Simulation summary

Au(111) on MgF2(110) (rutile structure) by r2SCAN+rVV10 with HSE06 band edges => n-type Schottky barrier 3.73 eV
Co(0001)/MgSiN₂(100) (β-NaFeO2 structure) interface by r2SCAN+rVV10 (remark: this method failed its lab check) => work of separation 2.15 J/m², adhesion energy Wad (capped at twice the metal's surface energy) 2.15 J/m², contact angle (CA) 99 deg
monolayer WSe₂ in contact with TaC(100) by r2SCAN+rVV10 with HSE06 band edges (remark: this method failed a lab check: a barrier's change between two contacts, against spectra) => n-type Schottky barrier 0.34 eV, p-type Schottky barrier 1.409 eV
GaAs/Ge(110) heterojunction with Zn replacing an interfacial Ge atom, 1.46×10¹⁴ cm⁻² by r2SCAN meta-GGA => segregation energy relative to bulk germanium -0.16 eV
Hf₅Sn₃ on an AlGaN₂(0001) substrate by r2SCAN with HSE06 band edges (remark: this method failed its lab check) => n-type Schottky barrier 0.32 eV, p-type Schottky barrier 3.86 eV
C2/c Pd5B2(100) on R-3m KErS2(10-14) by r2SCAN+rVV10 with HSE06 band edges (remark: this method failed a lab check: a barrier's change between two metals on one substrate; 4f levels left out) => n-type Schottky barrier 1.09 eV, p-type Schottky barrier 2.11 eV
ScZr–a-SiO₂ interface by r2SCAN with HSE06 band edges (remark: a learned potential made the glass; doubtful) => p-type Schottky barrier 5.712 eV
KC₂H₃O₃ in bilayer form by r2SCAN+rVV10 (remark: this method failed a lab check: normal stiffness) => normal stiffness Kn 36.3 GPa/nm